Nb2VRh (P4/mmm), +4.5% biaxial strain in the (001) plane, other dimensions held
functional: DFT (r2SCAN)
remark: without LO-TO splitting
maximum zone-center phonon frequency (no LO-TO splitting): 246 cm^-1

trigonal NbMoS3Se (P3m1, trigonal)
functional: GFN1-xTB (tight binding)
remark: doubtful: it relaxed to a cell whose proportions differ from the given one's by over 8%; without LO-TO splitting
maximum zone-center phonon frequency (no LO-TO splitting): 365 cm^-1